monoclinic HfO2 (P21/c), Re on Hf's site, net spin 2 μB at charge +1 and 3 μB at charge 0 by HISS + one-dimensional multiphonon theory with HSE06 coupling (remark: a lower electronic state was found; the host also self-traps holes; from an extrapolated curve; depends on where the coupling is taken; such values missed their lab check badly, and real capture can be far faster) -> direct multiphonon capture cross-section at 300 K (hole capture at charge 0) 3.5e-23 cm²